A suspended 0.65 nm diameter [0001]-oriented nanowire of Si₂Ta [P6₂22] (15-atom Ta₅Si₁₀ repeat unit, axial transport at 300 K) was studied in PBEsol + non-self-consistent spin-orbit coupling on rescaled r2SCAN geometries (remark: not checked against measurements; partly reconstructed from the ideal cut), where its Sharvin conductance at a Fermi-level offset of -0.2 eV equals 1.09 G₀, its Sharvin conductance at a Fermi-level offset of -0.1 eV equals 1.81 G₀, its Sharvin conductance at a Fermi-level offset of +0.1 eV equals 2.53 G₀ and its Sharvin conductance at a Fermi-level offset of +0.2 eV equals 2.85 G₀.
Within r2SCAN+rVV10, the etch step (*O)3SiCl + Cl2(g) → (*O)2SiCl2 + *OCl (Cl2 breaking the Si-O back bond) on α-cristobalite SiO₂(101) with a surface Cl concentration of 4.9 × 10¹⁴ atoms/cm² (computational cell spanning 1.63 nm² in the surface plane) is found to have a r(Si–Cl) (newly formed bond, product) of 2.05 Å and a r(O–Cl) (newly formed bond, product) of 1.69 Å.
Nb replacing Al (Nb_{Al}) in alpha-Al₂O₃ (charge -1, spin 3/2, about C3 symmetry, nucleus: Nb with 6 O at 2.11 to 2.16 Å, part of the defect and with the most spin) was studied in DD-PBE0 on HSE06 geometries (remark: transition-metal guests' couplings missed their lab check; much of the isotropic part may be the PAW potential's error; the PAW potential put a test molecule's isotropic part far off; the orbital term is left out, and may be large), where its A_iso(⁹³Nb) equals -279 MHz.
perovskite BaTiO3 with 1 Ta for Ti and 1 N for O in 8 formula units (lowest arrangement found, stress-free, space group Cm, pseudocubic axes a ≤ b ≤ c, single domain at 0 K and fixed strain) was studied in LDA (remark: the same calculation in r2SCAN+rVV10 missed its lab check; seems to include a switch that may be irreversible; the cell is polar, so this may be a frozen ferroelectric's response), where its large-signal ε_r (E ∥ b, ±1 MV/cm) equals 222, its electric-field-induced polarisation at 1 MV/cm along the stiffer of +b and −b equals 5.71 μC/cm2, its dielectric energy density at 1 MV/cm applied in the less easily polarised sense of the b axis equals 2.65 J/cm³, its change in polarization on applying 1 MV/cm along the softer of the ±b directions equals 33.48 μC/cm2 and its energy-storage density W at E = 1 MV/cm (E ∥ b, softer polarity) equals 3.92 J/cm³.
cubic SrTiO₃ (Pm-3m) with a 12.5% Mo fraction on the Ti sublattice (2.1×10²¹ cm⁻³) (periodic dopants in the neutral charge state, lattice vectors of the r2SCAN-relaxed undoped host, spin-orbit effects omitted) was studied in LAK on r2SCAN geometries (remark: not checked against measurements; its carriers are neither clearly free nor bound; the conduction band edge is ill-defined), where its doping-induced shift of the lowest majority-spin CBM sublevel equals -0.848 eV, its spectral weight of the lowest level arising from conduction-band-edge splitting in the majority-spin channel equals 49 %, its energy change from undoped to doped crystal for the second-lowest majority-spin sublevel of the conduction band minimum equals 0.100 eV and its share of spectral weight in the second-lowest sublevel of the split CBM, majority spin equals 44 %.
A surface N atom (bonded to 2 H and Si, and to Ta of the adsorbate; donating an H bond to N; 0.1 Å below the adsorbate-free surface's top heavy atom) beside intact adsorbed TaCl5 on NH₂/H-terminated Si(100)-(2×1) (one of each per dimer, all NH₂ on the same side of the dimer row) (surface concentration Γ = 0.85 nm⁻²) was studied in PBEsol ΔSCF on r2SCAN+rVV10 geometries (remark: its lab check passed, but had no case like this), where its binding energy E_b of the nitrogen 1s level with respect to the vacuum level of the surface without adsorbates (calibrated to one measured line) equals 403.15 eV.
an O vacancy near the interface of HfO2 on In-terminated InP(001) (2.1 Å into the amorphous HfO2 from interface 1, the upper cation-terminated (001) face of InP against HfO2, at a site bonded to 3 Hf) was studied in HSE06 (remark: one site in one model; the carrier is trapped on other atoms nearby), where its net magnetic moment (spin only) in charge state 0 equals 0.00 μB and its d_min(Hf–Hf) across the vacancy, q = 0 equals 3.58 Å.
An O atom (neighbours Ga at 1.79 Å (which has 4 O), Zn at 1.93 Å (4 O), Zn at 1.97 Å (4 O)) in amorphous GaZnO_x (Ga/Zn = 1/2) (defect-free quenched configuration #3, spectral broadening 1 eV, measured ZnO peak used as the energy calibration standard) was studied in r2SCAN with half a core hole (remark: not checked against measurements; a learned potential made the glass), where its height of the only peak in the O K-edge absorption cross-section equals 1.27 Mb.
a shorted capacitor of wurtzite Al0.67Sc0.33N (0001) between Pt(111) electrodes (8 cation planes thick, ordered alloy with zigzag chains of the rarer cation, fcc Pt strained to fit the film, abrupt single-domain model, with Nb in place of the metal of the electrode's first plane at its top interface) was studied in PBEsol on r2SCAN+rVV10 geometries (remark: not checked against measurements; an electrode reconstructed; such voltages were far off in lab checks, mostly with the wrong sign), where its internal bias voltage at zero displacement field (top minus bottom electron barrier height) equals -0.70 V.
Within G0W0@ωB97X-D3(BJ)//ωB97X-D3(BJ), gaseous CoCl(tmeda) (name: chloro(tetramethylethylenediamine)cobalt) (remark: not checked against measurements) is found to have a vertical ionization energy from occupied level 19 (counted from the HOMO, degenerate levels as one) of 13.0 eV, a vertical ionization energy from occupied level 20 (counted from the HOMO, degenerate levels as one) of 13.6 eV, a vertical ionization energy from occupied level 21 (counted from the HOMO, degenerate levels as one) of 13.6 eV, a vertical ionization energy from occupied level 22 (counted from the HOMO, degenerate levels as one) of 14.1 eV, a vertical ionization energy from occupied level 23 (counted from the HOMO, degenerate levels as one) of 14.6 eV and a vertical ionization energy from occupied level 24 (counted from the HOMO, degenerate levels as one) of 14.9 eV.
Within r2SCAN+rVV10, one Ne atom in amorphous-phase La₂Si₂O₇ (at the saddle point of the hop through one cell's limiting aperture, centered 1.87 Å from the closest atom of the undeformed glass, nearest contact Ne–O 2.37 Å) (remark: a learned potential made the glass; bonds of the glass change; the gas only turns or shifts at the saddle; the top is approximate, as no saddle converged) is found to have a Bader topological charge of Ne of -0.05 e, a largest shift in position of a host atom of 1.27 Å and a glass deformation energy E_def of 0.84 eV.
Within PBEsol ΔSCF on HSE06 geometries, an O atom (bonded to 1 Si at 1.59 Å and 1 Hf at 2.01 Å with an angle of 160°; 0.1 Å into the amorphous HfO2 from the SiO2/HfO2 interface nearest the channel's lower face) in a stack of HfO₂/SiO₂ on strained Si₀.₅Ge₀.₅(001) lattice-matched in plane to Si (remark: atoms' shifts narrowly missed their lab check; one small model of the interface; the alloy is an ordered stand-in; includes this model's interface dipole) is found to have an O 1s photoelectron peak shift in binding energy, zeroed at the mean line within the amorphous SiO₂ film on the channel's upper side of -1.02 eV, an initial-state (IS) core-level shift ΔE_IS of O 1s, with the mean binding energy inside the amorphous SiO₂ on the channel's top face taken as zero of -0.43 eV and a screening term in ΔE_B(O 1s), with zero at the interior mean of the a-SiO₂ film on the top surface of the channel of -0.59 eV.